Compound & Space group & Case & Method & Remark & Result \\
\hline
ordered Zr0.75Ti0.25S2 & Cmmm & - & PBE0 & - & theoretical band gap 1.69 eV \\
Sc4AsSe3 & Cmmm & +3% uniaxial strain along [010] & HLE17 & - & density of states within about 0.2 eV of the Fermi level 0.655 states/eV per atom \\
CoIn2 & Fddd & -0.75% uniaxial strain along [001] & DFT-PBEsol & - & density of states within about 0.4 eV of the Fermi level 0.938 states/eV per atom; energy relative to the unstrained cell 0.504 meV/atom; uniaxial stress, positive in tension -1.242 GPa \\
GaCu2Ag & P4/mmm & - & DFT-PBEsol & - & density of states within about 0.2 eV of the Fermi level 0.293 states/eV per atom; mean Fermi velocity 10.38 10⁵ m/s; shear modulus (Hill average) 27.51 GPa; Young's modulus (Hill average) 77.26 GPa; elastic constant C11 194.1 GPa; elastic constant C12 73.41 GPa \\
Mo3Se3S2Te & Cm & - & GFN1-xTB (tight binding) & doubtful: it relaxed to a cell whose proportions differ from the given one's by over 8% & volume 19.0 Å³ per atom \\
Al5As4Sb & I-4 & - & GFN1-xTB (tight binding) & without LO-TO splitting & top optical phonon 354 cm⁻¹ \\
Mg2Y6N & Fm-3m & - & DFT-HSE06 & - & bulk modulus 53 GPa \\
CrGa & P4/nmm & - & DFT-PBEsol & - & elastic constant C13 139.6 GPa; elastic constant C33 187.3 GPa; elastic constant C44 117.6 GPa; Poisson's ratio (Hill average) 0.291; longitudinal speed of sound in a polycrystal 5.944 km/s; transverse speed of sound in a polycrystal 3.229 km/s \\
cubic Laves phase ScIr2 & - & - & CHGNet 0.3.0 (machine-learned potential) & - & shear modulus (Hill average) 38.27 GPa; Young's modulus (Hill average) 108.7 GPa; elastic constant C11 256.6 GPa; elastic constant C12 212.6 GPa; elastic constant C44 55.44 GPa; Poisson's ratio (Hill average) 0.420 \\
MoFe2Ge & Ama2 & - & mBEEF & - & density of states within about 0.2 eV of the Fermi level 0.685 states/eV per atom; spin polarisation near the Fermi level -10.31 %; largest spin moment on one atom 2.863 μB \\
Ga4NAs3 & Cm & at 10 GPa & MS0 & - & density of states within about 0.2 eV of the Fermi level 0.028 states/eV per atom \\
Na2HgSnSSe3 & Cm & - & DFT-PBEsol & - & theoretical smallest direct gap 0.631 eV \\
SnBr2 & Pnma & - & rev-vdW-DF2 & - & volume 31.0 Å³ per atom \\
Cu3Au-type Ni3Pt & - & - & DFT-PBEsol & - & elastic constant C44 142.3 GPa; largest spin moment on one atom 0.679 μB; Poisson's ratio (Hill average) 0.311; longitudinal speed of sound in a polycrystal 5.314 km/s; transverse speed of sound in a polycrystal 2.784 km/s; elastic Debye temperature 408.9 K \\
FeCo3Ni2 & Amm2 & - & PET-OMat-S (machine-learned potential) & without LO-TO splitting & top optical phonon 290 cm⁻¹ \\
Y2WO6 & C2/m & - & DFT-HSE06 & - & theoretical smallest direct gap 3.414 eV \\